At the r²SCAN level, Ca diffusion along the Rh(111)/Al-terminated α-Al2O3(0001) coincidence interface (3:1 supercell match, relative rotation 30°, with the strain (-2.2% and -2.2%) applied to Al2O3) (remark: this method missed its lab check; an idealized interface; the cell's two interfaces act on each other across the thin layer) shows a Ca_Rh–V_Rh pair migration barrier along [-101] of 2.32 eV and a Ca_Rh–V_Rh pair migration barrier along [1-21] of 2.32 eV.